{"compound": "ZnVO3", "space_group": "Cmcm", "system": "(010) surface, 20.3 Å film", "method": "HSE06", "net magnetic moment μ [Bohr magnetons per atom]": 0.20}